[r2SCAN+rVV10//rev-vdW-DF2] N2O* dissociation to NO* + N* on (CH3)3CN/Mo(110) with 2.9 (CH3)3CN species/nm², 1.75 nm² cell (remark: the same calculation in rev-vdW-DF2 missed its lab check on clean surfaces' barriers; an adsorbed state may be short-lived; it may split as it lands): forward activation barrier from the adsorbed reactant = 0.04 eV
[RPBE//rev-vdW-DF2] Rh(100) surface step from RhO(acac)* to Rh(acac)* + O*, acac: acetylacetonate: forward activation barrier from the adsorbed reactant = 0.64 eV